{"compound": "In₄SbSe₃ (100)", "space_group": "I4/mmm", "system": "14.7 Å thick film", "method": "r2SCAN+D3(BJ)", "surface energy [J/m²]": 0.46}
{"compound": "InGa₂As₂Sb (100)", "space_group": "I4̄m2", "system": "10.5 Å thick film", "method": "HSE12", "computed smallest direct gap [eV]": 1.282}
{"compound": "Mg₅BeS₃Te₃", "space_group": "Cm", "method": "DFT-r2SCAN", "mean electron mass [electron masses]": 0.28}
{"compound": "GaAl₄PAs₄", "space_group": "Imm2", "method": "HSE12s+SOC", "remark": "doubtful", "mean electron mass [electron masses]": 0.32}